Relaxed structures from a DFT study of an O vacancy near the interface of orthorhombic Hf0.5Zr0.5O2(100) on amorphous Al2O3

They can include metastable forms and reference structures, such as a clean host or a free molecule. Learned potentials proposed many of the starting structures, and made any amorphous part.

A periodic cell (Al54Hf25O180Zr25, charge -2), relaxed in r2SCAN:
284
Lattice="11.3069 0 0 0.0483 11.343 0 0 0 24.4208" pbc="T T T"
O 7.114 3.969 0.04
O 6.194 1.601 0.083
O 1.384 3.411 0.149
O 3.617 8.184 0.112
O 7.531 8.682 0.106
O 4.489 10.774 0.089
O 4.692 4.482 0.217
O 8.624 6.119 0.156
O 10.078 10.078 0.372
O 8.972 2.173 0.483
O 11.13 6.455 0.508
O 1.82 10.99 0.509
Zr 6.419 11.114 0.963
Zr 1.915 1.658 1.136
Zr 4.145 6.393 1.065
Zr 8.868 4.254 1.159
Zr 11.105 8.323 1.244
Hf 1.079 5.072 1.423
Hf 9.875 0.617 1.549
Hf 5.544 3.049 1.464
Hf 7.558 7.217 1.516
Hf 3.261 9.737 1.47
O 3.791 1.826 1.779
O 8.173 10.946 1.961
O 10.661 4.027 2.053
O 1.562 8.595 2.058
O 5.946 6.148 2.212
O 9.447 7.924 2.415
O 0.421 1.136 2.485
O 2.803 5.64 2.524
O 5.101 10.215 2.463
O 7.32 3.408 2.555
O 6.068 1.218 2.695
O 3.882 8.002 2.726
O 1.64 3.396 2.773
O 8.382 5.671 2.79
O 10.591 10.266 2.834
O 0.382 6.409 3.084
O 7.104 8.535 3.112
O 2.65 10.94 3.116
O 9.397 1.754 3.207
O 4.88 3.936 3.213
Zr 4.362 0.639 3.745
Zr 8.828 9.663 3.729
Zr 11.163 2.882 3.796
Zr 2.124 7.442 3.805
Zr 6.603 5.126 3.879
Hf 7.567 1.837 4.095
Hf 3.078 4.084 4.127
Hf 9.901 6.36 4.093
Hf 5.343 8.656 4.111
Hf 0.808 10.902 4.105
O 3.173 2.015 4.612
O 10.013 4.322 4.644
O 0.94 8.871 4.64
O 7.7 11.103 4.628
O 5.449 6.615 4.678
O 0.149 1.274 5.126
O 2.418 5.829 5.122
O 9.22 8.087 5.089
O 4.694 10.392 5.118
O 6.942 3.526 5.183
O 5.799 1.308 5.366
O 1.326 3.55 5.409
O 8.119 5.81 5.372
O 3.564 8.13 5.362
O 10.315 10.378 5.383
O 8.835 1.992 5.824
O 4.337 4.273 5.836
O 11.13 6.556 5.807
O 6.63 8.841 5.832
O 2.083 11.084 5.834
Zr 1.97 1.79 6.441
Zr 8.764 4.061 6.442
Zr 4.231 6.368 6.424
Zr 10.983 8.662 6.439
Zr 6.512 10.914 6.42
Hf 0.973 5.152 6.741
Hf 7.784 7.384 6.712
Hf 9.991 0.582 6.771
Hf 5.504 2.878 6.771
Hf 3.236 9.687 6.754
O 6.093 6.16 7.188
O 3.815 1.692 7.309
O 10.609 3.983 7.284
O 1.554 8.532 7.265
O 8.293 10.796 7.39
O 0.458 1.148 7.72
O 2.748 5.654 7.709
O 7.268 3.43 7.763
O 9.51 7.959 7.773
O 5.023 10.175 7.775
O 10.741 10.21 7.923
O 6.221 1.157 8.02
O 8.488 5.66 7.987
O 3.925 7.946 7.983
O 1.633 3.392 8.07
O 9.409 1.829 8.446
O 0.387 6.292 8.444
O 4.907 3.965 8.503
O 7.108 8.247 8.491
O 2.693 10.768 8.518
Zr 6.624 5.215 9.018
Zr 2.154 7.371 9.01
Zr 4.484 0.517 9.083
Zr 11.113 2.881 9.08
Zr 8.472 9.679 9.233
Hf 0.804 10.769 9.278
Hf 7.645 1.92 9.447
Hf 3.123 3.956 9.404
Hf 9.897 6.46 9.351
Hf 5.388 8.671 9.435
O 5.343 6.529 9.833
O 0.934 8.764 9.892
O 3.23 1.935 9.972
O 10.123 4.455 9.99
O 8.1 0.098 10.319
O 0.208 1.179 10.253
O 7.04 3.639 10.346
O 2.447 5.705 10.25
O 8.066 5.95 10.546
O 9.274 8.149 10.476
O 5.783 1.372 10.641
O 10.415 10.408 10.646
O 1.312 3.458 10.732
O 3.491 8.057 10.675
O 4.647 10.32 10.68
O 9.052 2.245 11.147
O 4.372 4.242 11.244
O 11.131 6.64 11.179
O 2.059 10.858 11.247
Zr 1.863 1.501 11.531
Zr 4.111 6.288 11.632
Zr 6.565 10.845 11.577
Zr 8.653 4.236 11.651
Zr 11.092 8.777 11.663
Hf 0.807 5.067 11.855
Hf 9.93 0.585 12.044
Hf 7.908 7.481 11.973
Hf 5.332 2.701 12.204
Hf 3.4 9.527 12.163
O 5.915 7.061 12.258
O 10.465 4.212 12.687
O 2.339 5.936 12.742
O 8.449 10.673 12.744
O 3.406 1.972 12.765
O 1.502 8.542 12.838
O 0.324 1.649 12.876
O 7.069 3.442 12.945
O 8.311 5.776 13.108
O 6.081 0.949 13.172
O 9.708 8.103 13.165
O 11.091 10.383 13.153
O 5.229 9.779 13.309
O 3.814 7.694 13.457
O 9.378 2.026 13.903
Al 10.928 2.98 13.906
O 1.359 3.858 13.929
Al 5.636 7.9 13.884
O 7.423 8.268 13.882
O 2.868 10.469 13.935
O 4.404 3.82 14.129
Al 2.097 7.173 14.064
Al 8.712 9.533 14.1
Al 2.892 2.91 14.178
Al 1.189 9.946 14.198
Al 7.87 2.766 14.341
O 0.319 6.388 14.513
Al 7.665 5.799 14.744
O 5.914 6.117 14.723
Al 6.395 0.318 14.779
Al 10.191 7.372 14.763
Al 4.231 9.963 15.021
Al 4.477 5.204 15.17
O 1.579 8.448 15.316
O 7.791 10.571 15.279
O 8.035 4.18 15.417
Al 0.95 4.949 15.398
O 2.756 5.829 15.377
O 6.97 1.813 15.471
O 5.257 8.511 15.534
O 10.036 9.06 15.457
O 2.398 2.11 15.57
O 10.778 3.882 15.582
O 0.781 10.997 15.663
O 8.93 6.608 15.757
O 5.092 11.33 15.822
Al 1.684 0.916 16.508
O 3.251 9.953 16.549
Al 9.338 4.02 16.627
Al 11.032 9.977 16.612
O 4.467 4.911 16.932
Al 6.127 8.16 17.014
Al 2.22 8.657 16.959
Al 8.225 10.317 16.964
Al 7.309 1.984 17.161
O 9.061 2.35 17.241
O 1.168 5.213 17.227
Al 2.927 5.668 17.438
O 6.659 6.464 17.413
O 7.866 8.643 17.354
O 9.829 10.928 17.465
Al 4.36 11.019 17.496
O 0.491 1.425 17.743
Al 8.564 6.891 17.668
O 7.321 0.307 17.773
O 3.084 7.386 17.78
O 0.73 9.183 17.841
O 2.799 0.646 17.868
O 6.44 3.212 17.909
Al 5.952 4.859 17.892
O 5.357 9.433 17.945
O 8.968 5.081 17.993
Al 10.126 1.254 18.138
O 10.338 7.146 18.262
Al 0.221 5.842 18.595
O 5.066 0.318 19.008
Al 1.648 1.089 19.176
O 3.111 5.342 19.281
Al 0.049 8.332 19.316
Al 6.889 0.106 19.479
O 1.212 6.986 19.502
Al 4.989 9.222 19.621
O 10.162 2.084 19.745
O 5.865 4.951 19.662
O 7.979 6.821 19.719
O 1.658 2.842 19.751
O 10.839 4.718 19.767
Al 3.054 7.234 19.751
O 3.213 9.203 19.84
O 4.987 7.48 19.865
Al 9.031 5.136 19.951
O 0.529 11.196 19.986
O 8.714 0.144 20.108
O 9.833 8.908 20.135
Al 3.034 3.888 20.236
O 4.434 2.847 20.325
O 8.116 3.694 20.313
Al 6.307 6.468 20.34
O 6.778 1.637 20.372
Al 0.052 3.177 20.397
O 6.394 10.019 20.367
O 2.765 0.549 20.513
Al 4.446 1.091 20.452
Al 6.263 3.387 20.46
Al 8.572 1.956 20.64
Al 2.052 10.246 20.75
Al 10.235 10.604 20.661
O 0.83 8.936 20.975
Al 8.908 7.703 21.145
O 9.318 5.992 21.56
O 3.042 7.17 21.806
O 2.498 4.299 21.929
O 4.998 0.307 21.975
O 7.742 8.715 22.037
O 0.192 2.746 22.107
O 6.421 6.262 22.075
Al 6.32 10.307 22.117
O 6.216 3.532 22.276
O 8.724 2.068 22.404
O 0.466 6.353 22.438
Al 0.274 8.113 22.414
O 2.785 10.098 22.416
O 10.308 10.572 22.411
Al 2.127 5.904 22.649
O 5.296 8.897 22.558
Al 3.593 8.553 22.808
Al 1.771 2.979 22.904
O 9.867 7.99 22.888
Al 3.635 0.143 23.115
Al 6.594 7.785 23.117
Al 10.057 5.999 23.297
O 2.723 1.606 23.37
Al 7.276 2.502 23.389
Al 10.17 2.466 23.425
Al 6.044 4.988 23.408
Al 8.847 9.588 23.411
O 7.437 10.877 23.389
O 10.031 4.222 23.766
O 0.818 8.936 23.833
Al 0.253 10.68 23.823
O 11.142 1.1 24.229
O 5.912 6.689 24.326
O 2.419 5.841 24.375

A periodic cell (Al54Hf25O180Zr25, charge -1, net moment 1 μB), relaxed in r2SCAN:
284
Lattice="11.3069 0 0 0.0483 11.343 0 0 0 24.4208" pbc="T T T"
O 7.111 3.96 0.037
O 6.194 1.593 0.083
O 3.615 8.181 0.112
O 7.524 8.688 0.114
O 4.486 10.772 0.094
O 1.382 3.409 0.152
O 4.691 4.476 0.219
O 8.618 6.118 0.152
O 10.076 10.081 0.373
O 8.983 2.171 0.495
O 11.126 6.453 0.512
O 1.815 10.986 0.52
Zr 6.418 11.101 0.955
Zr 1.907 1.653 1.136
Zr 4.139 6.386 1.061
Zr 8.865 4.249 1.15
Zr 11.098 8.325 1.238
Hf 1.072 5.066 1.419
Hf 9.872 0.612 1.549
Hf 5.537 3.038 1.461
Hf 7.552 7.21 1.512
Hf 3.253 9.729 1.468
O 3.785 1.814 1.788
O 8.169 10.939 1.966
O 10.653 4.024 2.062
O 1.554 8.583 2.061
O 5.938 6.141 2.215
O 9.442 7.914 2.415
O 0.414 1.126 2.492
O 2.796 5.629 2.525
O 5.093 10.204 2.469
O 7.311 3.397 2.557
O 6.06 1.207 2.698
O 3.873 7.99 2.728
O 1.633 3.383 2.771
O 8.377 5.661 2.787
O 10.586 10.253 2.838
O 0.377 6.391 3.096
O 7.097 8.522 3.119
O 2.643 10.922 3.127
O 9.39 1.74 3.22
O 4.872 3.922 3.217
Zr 4.351 0.626 3.739
Zr 8.818 9.651 3.721
Zr 11.152 2.872 3.789
Zr 2.114 7.429 3.8
Zr 6.597 5.11 3.867
Hf 7.556 1.82 4.09
Hf 3.068 4.07 4.117
Hf 9.892 6.347 4.085
Hf 5.332 8.642 4.105
Hf 0.799 10.887 4.105
O 3.158 2 4.616
O 0.929 8.854 4.645
O 7.686 11.086 4.626
O 9.999 4.307 4.652
O 5.435 6.597 4.68
O 0.139 1.262 5.138
O 2.411 5.813 5.129
O 9.21 8.072 5.089
O 4.68 10.377 5.127
O 6.929 3.511 5.189
O 5.789 1.292 5.375
O 1.308 3.54 5.402
O 8.106 5.792 5.365
O 3.551 8.116 5.367
O 10.313 10.363 5.394
O 8.816 1.973 5.838
O 4.319 4.252 5.843
O 11.12 6.543 5.814
O 6.606 8.818 5.846
O 2.069 11.065 5.845
Zr 1.94 1.777 6.422
Zr 8.751 4.043 6.431
Zr 4.222 6.346 6.41
Zr 10.974 8.644 6.432
Zr 6.498 10.893 6.416
Hf 0.964 5.136 6.732
Hf 7.773 7.358 6.699
Hf 3.24 9.676 6.749
Hf 9.964 0.561 6.772
Hf 5.489 2.862 6.762
O 6.081 6.132 7.188
O 3.789 1.67 7.298
O 10.599 3.963 7.288
O 1.543 8.529 7.272
O 8.279 10.769 7.362
O 0.444 1.119 7.746
O 2.741 5.634 7.726
O 7.255 3.395 7.776
O 9.508 7.922 7.769
O 5.031 10.165 7.807
O 8.477 5.624 7.978
O 3.912 7.93 7.979
O 10.698 10.186 7.959
O 6.161 1.126 8.058
O 1.622 3.376 8.057
O 9.397 1.792 8.475
O 4.894 3.938 8.505
O 0.383 6.271 8.454
O 7.123 8.183 8.504
O 2.677 10.77 8.52
Zr 6.618 5.184 9.012
Zr 2.128 7.38 9.008
Zr 4.392 0.559 9.062
Zr 11.107 2.866 9.068
Zr 8.527 9.616 9.204
Hf 9.885 6.413 9.343
Hf 0.771 10.793 9.281
Hf 7.615 1.904 9.438
Hf 3.099 4.006 9.375
Hf 5.372 8.594 9.404
O 5.312 6.495 9.815
O 3.188 1.96 9.932
O 0.934 8.796 9.905
O 10.079 4.399 9.99
O 7.829 0.003 10.147
O 0.191 1.184 10.311
O 2.439 5.732 10.263
O 6.993 3.617 10.383
O 8.054 5.92 10.543
O 9.301 8.103 10.467
O 4.784 10.296 10.597
O 5.719 1.367 10.696
O 1.307 3.479 10.725
O 3.504 8.076 10.658
O 10.344 10.43 10.658
O 8.961 2.139 11.176
O 4.353 4.25 11.242
O 11.138 6.625 11.179
O 2.135 10.904 11.219
Zr 1.887 1.539 11.534
Zr 4.106 6.296 11.633
Zr 8.642 4.206 11.656
Zr 11.087 8.78 11.656
Zr 6.572 10.9 11.672
Hf 0.816 5.072 11.879
Hf 7.925 7.473 11.962
Hf 10.018 0.626 12.124
Hf 3.421 9.547 12.131
Hf 5.349 2.753 12.204
O 5.92 7.093 12.218
O 10.463 4.183 12.678
O 2.353 5.951 12.746
O 8.473 10.73 12.741
O 3.429 1.996 12.761
O 1.524 8.562 12.812
O 0.382 1.669 12.926
O 7.094 3.44 12.976
O 8.318 5.775 13.098
O 11.132 10.394 13.141
O 6.116 0.951 13.212
O 9.716 8.122 13.158
O 5.245 9.791 13.238
O 3.829 7.715 13.442
O 7.429 8.302 13.842
O 9.421 2.021 13.926
Al 10.959 3.005 13.94
O 1.374 3.89 13.928
Al 5.65 7.91 13.859
O 2.898 10.473 13.915
O 4.419 3.845 14.122
Al 2.114 7.192 14.057
Al 8.716 9.555 14.09
Al 2.908 2.932 14.179
Al 1.221 9.954 14.198
Al 7.909 2.769 14.365
O 0.327 6.405 14.497
Al 7.683 5.8 14.744
O 5.931 6.136 14.7
Al 6.419 0.354 14.833
Al 10.203 7.396 14.762
Al 4.24 9.978 15.021
Al 4.49 5.228 15.169
O 1.596 8.461 15.304
O 7.804 10.586 15.281
O 8.071 4.192 15.421
Al 0.972 4.982 15.405
O 2.769 5.852 15.367
O 10.05 9.088 15.439
O 6.995 1.844 15.502
O 5.287 8.544 15.504
O 2.401 2.129 15.561
O 10.802 3.904 15.592
O 8.935 6.635 15.744
O 0.801 11.011 15.652
O 5.045 0.004 15.822
Al 1.692 0.936 16.508
O 3.26 9.96 16.54
Al 9.362 4.031 16.644
Al 11.045 9.999 16.605
O 4.479 4.928 16.926
Al 6.139 8.175 17.001
Al 2.229 8.665 16.958
Al 8.239 10.329 16.97
Al 7.33 2.004 17.195
O 1.183 5.236 17.227
O 9.081 2.365 17.258
O 7.875 8.657 17.348
O 6.667 6.478 17.398
Al 2.942 5.681 17.452
O 9.842 10.942 17.462
Al 4.362 11.025 17.5
O 0.5 1.436 17.742
Al 8.571 6.907 17.672
O 7.328 0.317 17.774
O 3.099 7.399 17.778
O 0.738 9.194 17.83
O 2.807 0.657 17.864
O 6.447 3.231 17.924
Al 5.96 4.878 17.897
O 5.36 9.438 17.935
O 8.975 5.099 17.994
Al 10.139 1.259 18.158
O 10.347 7.161 18.256
Al 0.231 5.857 18.598
O 5.072 0.317 19.011
Al 1.656 1.1 19.177
O 3.119 5.353 19.285
Al 0.055 8.347 19.312
Al 6.899 0.11 19.483
O 1.221 7.003 19.499
Al 4.996 9.232 19.615
O 5.869 4.967 19.663
O 7.983 6.832 19.717
O 10.173 2.096 19.756
O 1.665 2.853 19.751
O 10.847 4.731 19.765
Al 3.062 7.248 19.759
O 3.219 9.215 19.838
O 4.992 7.492 19.867
Al 9.037 5.146 19.953
O 0.534 11.204 19.98
O 8.727 0.155 20.098
O 9.837 8.915 20.134
Al 3.042 3.895 20.238
O 4.441 2.853 20.316
O 8.122 3.702 20.312
Al 6.312 6.481 20.346
O 6.787 1.644 20.369
Al 0.062 3.192 20.404
Al 6.268 3.396 20.449
O 6.406 10.02 20.364
O 2.77 0.558 20.514
Al 4.452 1.098 20.453
Al 8.581 1.966 20.644
Al 10.243 10.611 20.662
Al 2.058 10.255 20.75
O 0.832 8.948 20.975
Al 8.912 7.712 21.145
O 9.32 6 21.561
O 3.043 7.176 21.805
O 2.504 4.302 21.931
O 5.006 0.31 21.975
O 7.743 8.718 22.042
O 0.197 2.752 22.112
O 6.424 6.266 22.079
Al 6.325 10.305 22.115
O 6.212 3.535 22.268
O 8.722 2.071 22.41
O 0.466 6.358 22.439
Al 0.276 8.118 22.412
O 2.787 10.104 22.419
O 10.309 10.577 22.413
Al 2.127 5.908 22.647
O 5.298 8.9 22.561
Al 3.594 8.558 22.808
Al 1.778 2.981 22.906
O 9.869 7.995 22.893
Al 3.643 0.146 23.115
Al 6.593 7.787 23.121
Al 10.057 6.002 23.296
O 2.726 1.606 23.378
Al 7.261 2.499 23.375
Al 10.173 2.466 23.427
Al 6.044 4.987 23.407
Al 8.848 9.59 23.411
O 7.439 10.878 23.39
O 10.033 4.224 23.769
O 0.819 8.938 23.834
Al 0.254 10.682 23.823
O 11.148 1.1 24.232
O 5.91 6.687 24.33
O 2.416 5.838 24.375

A periodic cell (Al54Hf25O180Zr25, charge +2), relaxed in HSE06:
284
Lattice="11.3069 0 0 0.0483 11.343 0 0 0 24.4208" pbc="T T T"
O 7.108 3.945 0.038
O 6.209 1.583 0.091
O 3.612 8.166 0.113
O 7.514 8.686 0.123
O 4.482 10.772 0.1
O 1.378 3.389 0.173
O 4.701 4.481 0.233
O 8.617 6.107 0.171
O 10.065 10.077 0.386
O 9.011 2.188 0.519
O 11.129 6.462 0.526
O 1.806 10.982 0.529
Zr 6.416 11.084 0.926
Zr 4.136 6.369 1.045
Zr 1.9 1.631 1.127
Zr 8.86 4.242 1.136
Zr 11.088 8.323 1.222
Hf 1.06 5.058 1.408
Hf 9.864 0.609 1.545
Hf 5.532 3.022 1.454
Hf 7.543 7.205 1.504
Hf 3.239 9.717 1.452
O 3.767 1.81 1.819
O 8.15 10.948 1.982
O 10.631 4.053 2.097
O 1.525 8.592 2.078
O 5.914 6.186 2.246
O 9.438 7.914 2.428
O 0.403 1.132 2.497
O 2.778 5.635 2.519
O 5.077 10.197 2.466
O 7.292 3.4 2.561
O 6.045 1.202 2.708
O 3.846 7.987 2.734
O 1.611 3.385 2.786
O 8.351 5.658 2.805
O 10.56 10.263 2.861
O 0.365 6.395 3.121
O 7.094 8.53 3.133
O 2.637 10.927 3.127
O 9.386 1.751 3.232
O 4.869 3.941 3.213
Zr 4.335 0.615 3.704
Zr 8.792 9.644 3.696
Zr 11.127 2.881 3.768
Zr 6.578 5.106 3.845
Zr 2.093 7.412 3.771
Hf 7.543 1.818 4.068
Hf 3.056 4.063 4.093
Hf 9.865 6.354 4.071
Hf 5.312 8.622 4.076
Hf 0.788 10.886 4.084
O 3.183 2.004 4.644
O 9.994 4.325 4.686
O 5.439 6.587 4.721
O 0.94 8.852 4.667
O 7.708 11.083 4.654
O 0.142 1.269 5.138
O 2.404 5.8 5.122
O 9.202 8.085 5.107
O 4.683 10.361 5.112
O 6.928 3.513 5.185
O 5.798 1.269 5.386
O 1.3 3.53 5.404
O 8.075 5.822 5.409
O 3.536 8.094 5.366
O 10.348 10.359 5.428
O 8.826 2.006 5.843
O 11.106 6.56 5.83
O 2.072 11.083 5.838
O 4.334 4.266 5.85
O 6.603 8.823 5.873
Zr 1.946 1.775 6.389
Zr 8.73 4.053 6.403
Zr 4.2 6.318 6.372
Zr 10.98 8.616 6.377
Zr 6.494 10.868 6.38
Hf 9.98 0.6 6.71
Hf 5.476 2.836 6.738
Hf 0.932 5.113 6.706
Hf 7.745 7.381 6.736
Hf 3.221 9.675 6.688
O 3.774 1.661 7.328
O 10.563 3.943 7.311
O 6.048 6.295 7.3
O 1.496 8.572 7.302
O 8.292 10.808 7.354
O 0.455 1.095 7.746
O 2.691 5.635 7.713
O 7.242 3.371 7.762
O 9.487 7.952 7.814
O 5.009 10.148 7.774
O 3.825 7.907 7.94
O 1.606 3.364 8.05
O 8.421 5.646 8.013
O 10.656 10.193 8.013
O 6.117 1.096 8.077
O 9.402 1.718 8.509
O 4.892 3.953 8.486
O 0.334 6.259 8.472
O 2.702 10.758 8.517
O 7.149 8.497 8.687
Zr 11.108 2.842 9.04
Zr 6.605 5.101 9.015
Zr 2.041 7.36 8.983
Zr 4.363 0.535 9.05
Zr 8.878 9.72 9.068
Hf 5.238 8.479 9.245
Hf 3.083 4.013 9.338
Hf 0.822 10.809 9.281
Hf 7.6 1.783 9.409
Hf 9.839 6.378 9.375
O 5.295 6.463 9.787
O 3.23 1.979 9.943
O 0.906 8.805 9.923
O 10.063 4.339 9.986
O 7.687 11.065 10.068
O 0.218 1.172 10.327
O 7.04 3.525 10.329
O 2.458 5.737 10.253
O 9.195 8.144 10.515
O 4.995 10.147 10.531
O 8.059 5.827 10.589
O 3.477 8.078 10.588
O 10.331 10.425 10.63
O 1.326 3.483 10.712
O 5.707 1.326 10.79
O 8.878 1.971 11.166
O 11.082 6.617 11.184
O 2.255 10.942 11.167
O 4.417 4.303 11.255
Zr 1.906 1.568 11.522
Zr 8.649 4.069 11.638
Zr 4.112 6.333 11.584
Zr 11.084 8.762 11.669
Zr 6.52 11.009 11.82
Hf 0.822 5.067 11.882
O 6.011 7.366 12.034
Hf 8.043 7.288 12.081
Hf 3.451 9.531 12.1
Hf 10.054 0.615 12.179
Hf 5.307 2.804 12.264
O 10.467 4.126 12.629
O 2.374 5.973 12.696
O 8.442 10.657 12.709
O 3.416 2.005 12.778
O 1.552 8.566 12.774
O 0.406 1.657 12.928
O 7.108 3.407 12.971
O 8.343 5.673 13.144
O 5.308 9.831 13.143
O 11.16 10.371 13.108
O 9.755 8.084 13.184
O 6.133 0.984 13.289
O 3.887 7.709 13.341
Al 5.684 7.947 13.802
O 9.427 2.009 13.882
Al 10.98 3.004 13.941
O 1.374 3.916 13.876
O 7.467 8.265 13.851
O 2.946 10.426 13.895
Al 2.141 7.174 14.041
O 4.43 3.821 14.123
Al 8.722 9.531 14.121
Al 2.888 2.945 14.195
Al 1.253 9.937 14.203
Al 7.925 2.764 14.384
O 0.352 6.4 14.477
O 5.93 6.134 14.576
Al 7.688 5.791 14.81
Al 10.25 7.397 14.808
Al 6.427 0.364 14.92
Al 4.499 5.237 15.148
Al 4.212 9.976 15.088
O 2.787 5.849 15.302
O 1.646 8.45 15.276
O 7.804 10.572 15.286
O 8.091 4.178 15.441
Al 0.989 4.983 15.402
O 10.081 9.103 15.42
O 7.031 1.847 15.536
O 5.293 8.557 15.452
O 2.312 2.179 15.564
O 10.816 3.895 15.574
O 0.825 11.009 15.633
O 8.963 6.636 15.744
O 5.019 0.01 15.836
Al 1.667 0.959 16.528
O 3.245 9.957 16.575
Al 11.054 10.025 16.608
Al 9.391 4.006 16.67
O 4.489 4.945 16.899
Al 6.141 8.175 16.979
Al 2.224 8.643 16.967
Al 8.235 10.322 16.991
Al 7.354 2.014 17.235
O 1.205 5.25 17.209
O 9.101 2.352 17.3
O 6.68 6.461 17.317
O 7.874 8.644 17.329
Al 2.96 5.669 17.488
O 9.832 10.932 17.454
Al 4.343 11.032 17.533
Al 8.581 6.901 17.692
O 7.31 0.312 17.769
O 0.473 1.393 17.77
O 3.121 7.388 17.762
O 0.731 9.18 17.808
O 2.808 0.69 17.86
O 6.441 3.234 17.927
Al 5.964 4.88 17.891
O 5.365 9.434 17.915
O 8.992 5.097 17.99
Al 10.118 1.216 18.245
O 10.356 7.158 18.258
Al 0.246 5.862 18.595
O 5.067 0.29 19.035
Al 1.649 1.099 19.192
O 3.129 5.345 19.292
Al 0.059 8.345 19.313
Al 6.905 0.114 19.487
O 1.242 7.014 19.478
Al 5.012 9.238 19.606
O 5.873 4.973 19.652
O 7.982 6.825 19.7
O 10.195 2.124 19.799
O 1.673 2.851 19.76
O 10.863 4.743 19.765
Al 3.077 7.255 19.767
O 3.232 9.212 19.835
O 5.006 7.496 19.857
O 8.778 0.184 20.026
Al 9.05 5.144 19.952
O 0.534 11.189 19.984
O 9.839 8.908 20.139
Al 3.053 3.887 20.249
O 4.451 2.844 20.318
O 8.122 3.71 20.313
O 6.809 1.642 20.372
Al 0.084 3.215 20.427
Al 6.274 3.396 20.44
Al 6.314 6.478 20.354
O 6.429 10.018 20.365
O 2.765 0.55 20.52
Al 4.444 1.091 20.463
Al 8.597 1.987 20.654
Al 10.252 10.598 20.666
Al 2.063 10.243 20.752
O 0.831 8.942 20.977
Al 8.908 7.708 21.142
O 9.32 6.004 21.557
O 3.044 7.17 21.803
O 2.505 4.296 21.939
O 5.003 0.303 21.979
O 7.744 8.709 22.049
O 0.204 2.768 22.135
O 6.422 6.265 22.086
Al 6.316 10.295 22.114
O 6.208 3.54 22.264
O 8.719 2.072 22.425
Al 0.268 8.12 22.415
O 2.785 10.094 22.424
O 10.287 10.56 22.418
O 0.465 6.362 22.45
Al 2.124 5.906 22.644
O 5.297 8.892 22.566
Al 3.595 8.55 22.804
Al 1.784 2.981 22.921
O 9.864 7.984 22.911
Al 3.636 0.138 23.113
Al 6.59 7.781 23.123
Al 10.055 6.008 23.292
O 2.723 1.599 23.404
Al 7.242 2.5 23.355
Al 10.178 2.473 23.435
Al 6.052 4.985 23.405
Al 8.841 9.577 23.408
O 7.421 10.862 23.401
O 10.036 4.233 23.789
O 0.803 8.941 23.844
Al 0.235 10.677 23.821
O 11.141 1.089 24.236
O 5.918 6.677 24.343
O 2.418 5.82 24.374
